Calculated properties

Formula & Symmetry & System & Functional & Remark & Result \\
\hline
Q³ α-cristobalite SiO2(101) surface (4.9 SiOH nm⁻²) & - & band of the rock of CH3 bonded to C (mixed with the skeletal bend at CH bonded to two C and O; the 5th highest in wavenumber of 5 such; 2 modes per cell) at the reacting site after the step O-H* + Hf(OiPr)4 → O-Hf(OiPr)3* + iPrOH, computational cell 1.6 nm² in area & rev-vdW-DF2 & not checked against measurements; the product may have lower forms; less sure, as it couples to atoms that were held & infrared intensity (per cell, field normal to the surface) 2.7 km/mol \\
InGaZnO4 in the R3m structure with 11.1% P occupancy of the Zn positions (dopant density 1.4×10²¹ cm⁻³) & - & crystal with separate Ga and Zn layers, neutral dopants in a periodic supercell, undoped r2SCAN lattice parameters, Cs site symmetry, without SOC & r2SCAN & not checked against measurements; the host is distorted throughout the cell; another form is close in energy, and other methods may prefer it; the valence band edge is ill-defined & calculated mean energy of the lowest impurity band in the gap (above the valence band edge) 0.14 eV; calculated bottom of the lowest impurity band in the gap (above the valence band edge) 0.09 eV; calculated top of the lowest impurity band in the gap (above the valence band edge) 0.20 eV; filling of the lowest impurity band in the gap 100 %; share on P of the lowest impurity band in the gap 0.0 %; share on P's neighbors of the lowest impurity band in the gap 27 % \\
CH3CHNCH3 adsorbate on the Co/Si-terminated CoSi2(110) facet & - & - & optB88-vdW//rev-vdW-DF2 & the same calculation in rev-vdW-DF2 missed its lab check & adsorption energy (negative if bound) -1.74 eV; formation energy (against CH4(g), NH3(g) and H2(g)) 1.67 eV \\
reaction HCOOH* → HCO* + OH* on Rh(211) precovered with 1.7 (MeCp) per nm² & - & slab area 1.78 × 10⁻¹⁴ cm² per cell & RPBE//rev-vdW-DF2 & the layer has a lower arrangement that the search missed; the clean surface's cell may differ in width & energy of the transition state less that on the clean surface, both relative to the gas -0.30 eV \\
3R-MoS2 & R3m & Gd on Mo's site & HSE06 & not checked against measurements & highest stable charge 0.00 e \\
an N dangling bond (backed by three Ga) with added F near the interface of Si3N4 on the polar faces of Al0.25Ga0.75N & - & 1.0 Å into the Al0.25Ga0.75N from interface 2, the N face, (000-1), of Al0.25Ga0.75N against Si3N4 & HISS & one site in one model; a lower structure may be missing; the passivant doesn't stay bonded at the defect; the defect moves or rebonds away from this site; a nearby site is lower; a lower state of another sort isn't counted; its depth differs with its charge; the same calculation in HSE06 missed its lab check & transition level above valence band of Al0.25Ga0.75N (0/-1) 1.55 eV \\
interstitial Ru in amorphous Sc2O3 & - & for q = 0, averaged over cells with only the lowest-energy site of each counted & r2SCAN & not checked against measurements; a learned potential made the glass & solution energy (against bulk Ru) 3.40 eV; solution energy (against a free Ru atom) -2.88 eV \\
bare β-Ga2O3 (010) surface & - & O atom (bonded to H and C, and to Ga of the surface; donating an H bond to O) of intact adsorbed MeOH, adsorbate coverage of 0.73 per nm² & HSE06 ΔSCF on r²SCAN+rVV10 geometries & its lab check passed, but had no case like this; the surface is metastable, as it has a lower form & core-level O 1s binding energy (from the vacuum level of the adsorbate-free surface, calibrated to one measured line) 539.01 eV; core-level O 1s binding-energy shift (relative to the substrate's own line) 2.72 eV \\
amorphous phase of In-Ga-Zn-O with 3:1:1 cation stoichiometry & - & Ga atom (bonded to 5 O; 2.58 Å from the defect) at interstitial H (charge +1; as a hydroxyl; nearest metals Zn at 2.2 Å, In at 2.4 Å, In at 2.6 Å, Ga at 2.6 Å and In at 2.9 Å) & HSE06 on r²SCAN geometries & such values missed their lab check; a learned potential made the glass & quadrupole coupling C_Q of ⁷¹Ga -7.9 MHz \\
clean anatase-TiO2(101) slab & - & C atom (bonded to H, O and 2 C) of intact adsorbed AlMe2(OiPr), adsorbate coverage of 0.86 per nm² & r²SCAN+rVV10 & - & bond length C-H 1.09 Å; bond length C-O 1.47 Å; shortest bond length C-C 1.51 Å; longest bond length C-C 1.52 Å; height above the adsorbate-free surface's top heavy atom 2.2 Å \\
polar o-phase (Pca21) Hf0.5Zr0.5O2 (111) layer between two grounded Pt (111) contacts & - & 6 cation planes thick, ordered alloy, fcc Pt strained to fit the film, abrupt single-domain model, polarization counted from cubic fluorite, with Al in place of all the outermost cations and 1/2 O removed for each outermost cation at its top interface & r²SCAN+rVV10 & not checked against measurements; an electrode reconstructed; an energy is sensitive to the k-mesh & energy difference between the polarities (polarized up minus down) 0.13 J/m² \\
amorphous Al2SiO5 & - & reaction Al-O + NH3 → Al-NH2 + H-O of one molecule with one Al-O bond, at one 1.7 Å bond picked for a low transition state, with the attacked Al bonded to 4 O, and the leaving O to 2 Al at an angle of 126° to the bond, at the transition state & r²SCAN+rVV10 & a learned potential made the glass; other bonds change too; the attacked bond doesn't fully break & imaginary wavenumber with the rest of the glass held still 694 cm-1; distance from the attacked Al to the leaving O 1.79 Å; distance from the attacked Al to the molecule's N 2.48 Å; distance from the molecule's N to the transferred H 1.40 Å; distance from the leaving O to the transferred H 1.12 Å \\
interstitial S at the asymmetric 52.2° grain boundary (3 -4 0)/(2 -11 10) (Σ75) in bcc Mo & - & site ranked 85 of 93 from the most stable by a learned potential, 0.67 solute atoms per nm² & r²SCAN + Landauer transport & this method missed its lab check on pure metals' clean boundaries; the solute changed the boundary's structure & specific resistance added to the clean boundary's 0.107 fΩ m²; specific resistance 1.05 fΩ m²; mean electron reflection probability (incident from the (3 -4 0) grain) 55.7 %; mean electron reflection probability (incident from the (2 -11 10) grain) 55.0 %; Landauer conductance per area 0.5262 ×10¹⁵ S/m² \\
amorphous Ru45Al30C25 & - & melt-quenched & LDA on PBEsol geometries & some light atoms bonded to each other; a learned potential made the glass & density of states at the Fermi level 0.48 states/(eV atom) \\
gaseous ZrCpBr2 & - & name: dibromo(cyclopentadienyl)zirconium & G0W0@ωB97X-D3(BJ)//ωB97X-D3(BJ) & not checked against measurements & binding energy of occupied level 7 (counted from the highest, with levels of like energy grouped) 11.5 eV; binding energy of occupied level 8 (counted from the highest, with levels of like energy grouped) 13.9 eV; binding energy of occupied level 9 (counted from the highest, with levels of like energy grouped) 14.1 eV; binding energy of occupied level 10 (counted from the highest, with levels of like energy grouped) 14.5 eV; binding energy of occupied level 11 (counted from the highest, with levels of like energy grouped) 18.3 eV; binding energy of occupied level 12 (counted from the highest, with levels of like energy grouped) 18.8 eV \\
amorphous In-Ga-Zn oxide (In:Ga:Zn = 1:4:1) & - & Zn atom (bonded to 4 O; to 5 O without the defect; 3.26 Å from the defect) at interstitial H (charge +1; as a hydroxyl; nearest metals Ga at 2.3 Å, Ga at 2.4 Å, Zn at 2.5 Å, Zn at 2.6 Å and Ga at 3.1 Å) & LAK on r²SCAN geometries & such values missed their lab check; a learned potential made the glass & quadrupole coupling C_Q of ⁶⁷Zn 25.1 MHz \\